Computed values

[Zr(C2O4)(OH)(H2O)4]⁺ in aqueous solution, pentagonal bipyramidal, singlet, ligand bound by 2 carboxyl O; ligand, in any protonation state: oxalate
functional: B3LYP-D4/C-PCM with no outer waters
bond length from Zr to the ligand's carboxyl O: 2.149 Å
bond length from Zr to hydroxide: 1.914 Å
shortest bond length from Zr to water: 2.257 Å
longest bond length from Zr to water: 2.304 Å